First-principles data

Task: estimate the rev-vdW-DF2 result for the reaction Ti(CH3)2(Cp)* → Ti(CH3)2* + (Cp)* on Si-terminated TiSi(210) (axes b < c < a) (remark: this method missed its lab check; DFT didn't follow the whole path).
Answer: activation barrier from the adsorbed reactant 1.29 eV

Task: estimate the ωB97M-V/SMD//B3LYP-D4 result for the aqueous cleavage of the Si-N bond of SiF3-NHSiH3 (a cluster model of silicon nitride) by NH3 (3 further explicit waters, etchant at 1 mol/L, associative path) (remark: this method missed its lab check; the change with temperature is unreliable; ωB97M-V's Si-N barriers are far below those from measured etch rates).
Answer: Gibbs energy barrier at 80 °C (largest rise from the reactants or any minimum reached first) 48.6 kJ/mol and log10 of the Eyring rate per bond in s⁻¹ (80 °C, 1 mol/L of etchant) 5.7

Q: What does HSE06 hybrid DFT give for C on O's site with added H near the interface of amorphous SiO2 on amorphous InGaZnO4 (4.0 Å into the amorphous InGaZnO4 from interface 1) (remark: one site in one model; the passivant doesn't stay bonded at the defect; its depth differs with its charge)?
A: The net spin moment (charge state +6) is 1 μB and the largest Hirshfeld spin of one atom, on C (charge state +6) is 0.28 μB.

Q: What does HSE06 hybrid DFT give for a complex of an As atom occupying a Si lattice site and a Si antisite on the C site in 4H-SiC (No. 186) (4H polytype, charge 0, spin 1/2, on the hexagonal site of C and the quasi-cubic site of Si, about Cs symmetry, nucleus: C with 3 Si at 1.87 Å and 1 As at 1.98 Å, 1.98 Å from the atom with the most spin) (remark: this charge is never the stable one)?
A: The principal ¹³C hyperfine value (smallest in size) is 88.4 MHz, the principal ¹³C hyperfine value (middle in size) is 88.5 MHz, the principal ¹³C hyperfine value (largest in size) is 118 MHz and the core-polarization part of the isotropic ¹³C hyperfine coupling is -9.68 MHz.

Q: What does r2SCAN+rVV10 give for non-polar orthorhombic (Pbcn) HfO2 with Ba on 3.12% of the cation sites and Ta on 6.25% of the cation sites (stress-free, one quasi-random Hf29Ta2BaO64 cell)?
A: The effective coordination number of Ta is 5.9, the mean bond length of Ta is 2.016 Å, the effective coordination number of Hf is 5.8, the mean bond length of Hf is 2.081 Å, the effective coordination number of Ba is 6.7 and the mean bond length of Ba is 2.533 Å.

Task: estimate the rev-vdW-DF2 result for an ordered monolayer of the sulfonic acid C4H10O3S (R-SO3H → RSO3* + ½ H2, R = butyl) on unmodified nickel (111) (3.85 molecules/nm², 1 per cell).
Answer: number of gauche bonds in the tails 0 per cell, mean number of bonds to the surface 2 per molecule and mean bond length from the molecule's O to the surface's Ni 1.96 Å

Task: estimate the PBEsol on HSE06 geometries result for Be on In's site in bixbyite In2O3 (Ia-3) (charge +1, spin 1, on the In site with 6 O at a mean 2.19 Å, about C1 symmetry, nucleus: In with 6 O at 2.14 to 2.32 Å, 2.14 Å from the atom with the most spin) (remark: a lower, rearranged state exists; the sign means little, as η is near 1).
Answer: quadrupole coupling eQVzz/h of ¹¹⁵In 69.6 MHz

Q: What does r2SCAN+rVV10 give for the reaction GeCl4(g) + H* → GeCl3* + HCl(g) (exchange with a surface group; the two bonds swap partners) at a surface Ge atom on (111) face of germanium capped with hydrogen atoms (1.25 nm² slab cell)?
A: The length of the new Ge-Ge bond in the product is 2.44 Å.

Q: What does r2SCAN meta-GGA give for GaAlAs2 (P-4m2) with a substitutional Be concentration of 3.4×10²⁰/cm³ (3.12% of Ga lattice sites) (neutral dopants arranged periodically in an ordered alloy, fixed undoped r2SCAN cell, without spin-orbit interaction) (remark: the same calculation in HSE06 missed its lab check)?
A: The rise of the absorption edge is 0.168 eV, the optical effective mass of the holes is 0.473 m_e and the unscreened plasma energy is 0.998 eV.

Task: estimate the DD-PBE0 on HSE06 geometries result for a complex of a Nb atom occupying a Hf lattice site and a Si atom occupying a Hf lattice site in monoclinic HfO2 (No. 14) (charge 0, spin 1/2, about C1 symmetry, nucleus: Hf with 7 O at 2.09 to 2.25 Å, 3.44 Å from the atom with the most spin).
Answer: net spin on the atom (in its Voronoi cell) 0.005 electrons

Task: estimate the r2SCAN+rVV10 result for SiH2Cl2 on GaAs(100)-(2×2) terminated by As-S dimers (molecular adsorption, coverage 0.78 nm⁻²).
Answer: net Bader charge on the adsorbate -0.02 e and vacuum level shift on adsorption -0.43 eV

Q: What does HSE06 on r2SCAN geometries give for an In atom (bonded to 5 O and 1 H; to 5 O without the defect; 2.01 Å from the defect) at an O vacancy holding one H (charge -1; as H on metal; the missing O was bonded to 1 In and 2 Ga; nearest metals In at 1.8 Å, Ga at 1.8 Å, Ga at 2.4 Å, Zn at 2.8 Å and In at 2.9 Å) in amorphous InGaZnO_x (In/Ga/Zn molar ratio 2/3/1) (remark: such values missed their lab check, which had only other elements; a learned potential made the glass; metals trap two of the electrons, and in HSE06 such forms are almost never as stable as charge +1)?
A: The quadrupole coupling C_Q of ¹¹⁵In is 119 MHz.